{"compound": "orthorhombic Hg3K2Se4", "space_group": "No. 60", "experimental value": "density 6.42 g/cm³ (orthorhombic, 153 K, X-ray density)", "method": "r²SCAN+rVV10", "ρ [g/cm3]": 6.34, "decomposition energy (negative if stable) [meV per atom]": -29, "cohesion energy [eV per atom]": 2.36}
{"compound": "orthorhombic Tl3PS4", "space_group": "No. 36", "experimental value": "Tl3PS4 (Pnma): band gap 2.2 eV (from P K emission and absorption edges, error 0.3 eV, X-ray emission and absorption)", "method": "hybrid DFT (HSE06)", "calculated smallest direct gap [eV]": 2.67}
{"compound": "cubic Fe4Ag3LaO12", "space_group": "No. 204", "method": "DFT (r2SCAN)", "ρ [g/cm3]": 6.68, "cohesion energy [eV per atom]": 4.67}
{"compound": "tetragonal Ir4LaB4", "space_group": "No. 86", "method": "DFT (r2SCAN)", "magnetic moment per atom [μB per atom]": 0.00}
{"compound": "monoclinic PdFe3Y4O12", "space_group": "No. 14", "method": "DFT (r2SCAN)", "ρ [g/cm3]": 5.99, "decomposition energy (negative if stable) [meV per atom]": 33, "cohesion energy [eV per atom]": 6.08}
{"compound": "hexagonal Be4Pt9Ca2B2", "space_group": "No. 191", "method": "DFT (PBE)", "magnetic moment per atom [μB per atom]": 0.00}
{"compound": "BaMn2Ge2", "space_group": "I4/mmm", "method": "DFT (r2SCAN)", "magnetic moment per atom [μB per atom]": 0.00}
{"compound": "triclinic ordered RuBr2.5Cl6.5", "space_group": "No. 1", "method": "r²SCAN+rVV10", "calculated Eg [eV]": 0.81}